Calculated properties

With r2SCAN+rVV10, we obtain for the Cu_4 cluster on OH/H-terminated Si(100)-(2×1) (one OH and one H per dimer, all OH on the same side of the dimer row) (without surface reaction) (remark: this method missed its lab check; an atom lies within the surface; may include a change of the surface itself; rests on an intact structure that is metastable against reacting with the surface; the flat form isn't level) an energy of the heaped or upright form less the flat-lying form of 0.09 eV.

Calculations on Au substituting for Hf in m-HfO2 (net spin moment: 0 μB for charge -3, 1 μB for charge -4) with HISS (remark: it has rearranged away from the named sites; one charge is never the lowest (negative U); from an extrapolated curve; such values missed their lab check) yield a relaxation energy (charge -4, from the geometry of charge -3) of 1.33 eV and a Huang Rhys factor (charge -4, from the geometry of charge -3) of 60.

With HSE06 on r2SCAN geometries, we obtain for an O atom (bonded to 2 In and 1 Ga; 3.25 Å from the defect) at an O vacancy holding two H (charge +2; as one H on metal and a hydroxyl; the missing O was bonded to 2 In and 1 Zn; nearest metals In at 2.0 Å, In at 2.3 Å, Zn at 2.7 Å, Ga at 3.4 Å and Ga at 3.6 Å) in amorphous InGaZnO4 (remark: such values missed their lab check; a learned potential made the glass; the structure isn't a minimum in HSE06) a quadrupole coupling C_Q of ¹⁷O of 4.43 MHz.

Calculations on a Ge–H defect pair (Ge_{Si}–H_{i}) in quartz (SiO2) [P3221] (charge state +1) with r2SCAN (remark: such values missed their lab check) yield an initial-state O 1s binding-energy shift from the perfect crystal (one atom 0.9 Å from the defect's centre) of 3.63 eV, an initial-state O 1s binding-energy shift from the perfect crystal (one atom 1.9 Å from the defect's centre) of 1.56 eV, an initial-state O 1s binding-energy shift from the perfect crystal (one atom 2.4 Å from the defect's centre) of 1.52 eV, an initial-state O 1s binding-energy shift from the perfect crystal (one atom 2.6 Å from the defect's centre) of 1.55 eV, an initial-state O 1s binding-energy shift from the perfect crystal (one atom 2.9 Å from the defect's centre) of 1.33 eV and an initial-state O 1s binding-energy shift from the perfect crystal (one atom 3.2 Å from the defect's centre) of 1.20 eV.

Calculations on the reaction Ru(tmm)(CO)3 → C7H5O3Ru* + H* (by C-H scission; Ru(tmm)(CO)3 = tricarbonyl(trimethylenemethane)ruthenium) at a full inhibitor layer of pentanenitrile (bound by BuCN → C5H8N* + ½ H2; 2.5 per nm²) on bare Ru(0001) slab (10 Pa gas pressure, 1.57 nm² cell) with transition-state theory on r2SCAN+rVV10 (remark: not checked against measurements; assumes that the H is carried off; with estimated vibrations) yield a log10 of the net rate per site in s⁻¹, ignoring competing reactions (150 °C) of -4.8, a log10 of the net rate per site in s⁻¹, ignoring competing reactions (250 °C) of -4.1 and a log10 of the net rate per site in s⁻¹, ignoring competing reactions (350 °C) of -3.6.

With PBEsol + non-self-consistent spin-orbit coupling on rescaled r2SCAN geometries, we obtain for an unsupported 0.91-nm-thick nanosheet with (111) faces, made of cubic Mo [Im-3m] (conduction along [10-1] at 300 K, 10 atomic planes thick) (remark: not checked against measurements) a ballistic conductance per width of 6.57 G₀/nm, a ballistic conductance per cross-sectional area of 0.564 ×10¹⁵ S/m², a ratio to the bulk's ballistic conductance per area of 0.461 and a ratio to the bulk's conductivity (at the same constant relaxation time) of 0.174.

With ωB97M-V//r2SCAN+rVV10, we obtain for the reaction N-H* + HfCp2Cl2 → N-Hf(C5H5)2Cl* + HCl (HfCp2Cl2 = dichlorobis(cyclopentadienyl)hafnium) at a full inhibitor layer of acetylacetone (enol) (bound by Hacac + NH2* → C5H7O2* + NH3; 3.4 per nm²), less one molecule per cell, on amorphous Si3N4 with surface densities of 4.3 NH2 and 4.3 NH per nm² (supercell area of 1.16 nm²) (remark: not checked against measurements; its edge-sharing tetrahedra may be unusually reactive; one patch of a glass that a learned potential made; the slab has a lower form) a reaction energy (from the separated reactants to the separated products) of 1.93 eV.

With PBEsol (partly with r2SCAN force constants) + T-matrix and Boltzmann transport, we obtain for Hf on In's site in bixbyite In2O3 [Ia-3] (C2-symmetric In site, charge +1, no free-carrier scattering, 1e20 defects/cm³) (remark: the same calculation in r2SCAN missed its lab check on dopants that give free carriers; the defect's scattering is probably a little low) a lattice thermal conductivity at 300 K (free paths limited by boundaries to 20 nm) of 3.50 W/(m K), a lattice thermal conductivity at 300 K (free paths limited by boundaries to 100 nm) of 5.84 W/(m K) and a lattice thermal conductivity at 300 K (free paths limited by boundaries to 1000 nm) of 9.77 W/(m K).

Calculations on SrHfO3 (perovskite, 8 f.u. cell, 6 Ca in place of Sr) (stress-free P21/m structure, one SQS configuration) with r2SCAN+rVV10 (remark: not checked against measurements) yield an effective coordination number of Sr of 7.2, a largest displacement of Sr from its ideal site of 0.23 Å, a mean bond length of Hf of 2.079 Å, a shortest bond of Hf of 2.062 Å, an effective coordination number of Hf of 6 and a largest displacement of Hf from its ideal site of 0.04 Å.